Calculated properties

CaCuO2 [Cmcm] was studied in PET-MAD-S 1.6 (machine-learned potential), where its average volume per atom equals 12.5 Å3/atom.
Neutral H at an interstitial site (H_{i}) in mercury chromium oxide HgCr2O4 [I4_1/amd, #141] (28 atoms/cell) was studied in PBEsol+DMFT, where its highest long-lived on-site d-electron moment in the paramagnetic (PM) phase equals 2.986 μB and its instantaneous d-shell moment (maximum over sites) equals 3.129 μB.
Mo substituting for vanadium (Mo_{V}) (12-fold site) in vanadium antimonide V5Sb4 [I4/m, #87] (substituted fraction x = 1/15) was studied in OFR2 (remark: doubtful: it includes the strain energy of another functional's geometry), where its substitution energy E_sub equals 0.05 eV.
Within r²SCAN, Zr substituting for Sc (ZrSc) (16-fold site) in scandium platinum silicide Sc3Pt7Si4 [P-1, #2] (substituted fraction x = 1/6) is found to have a DOS near E_F (about ±0.4 eV) of 0.470 states/eV per atom.
Within GGA-PBEsol, a neutral missing Cu atom (VCu) in YPd8Cu4 intermetallic [C2/m, #12] (26-atom simulation cell, with respect to the elemental phases) is found to have an energy of formation of 1.39 eV.
S substituting for Se (site 5 of 7) in Y4ScSe7 [Cm] (1 in 21) was studied in r2SCAN+SOC (remark: doubtful: it includes the strain energy of another functional's geometry), where its substitution energy E_sub equals -0.37 eV.
Within BEEF-vdW, Mn substituting for Co (MnCo) (next to 4 B, 2 Co and 9 Ni) in iron cobalt nickel boride FeCo4Ni3B4 [Amm2, #38] (substituted fraction x = 1/12) (remark: doubtful: it includes the strain energy of another functional's geometry) is found to have a substitution energy E_sub of -0.25 eV.
The (1 1 1) surface of Y3Al intermetallic [Pm-3m, #221] (8.2 Å thick layer) was studied in GGA-PBEsol, where its vacuum work function equals 3.54 eV.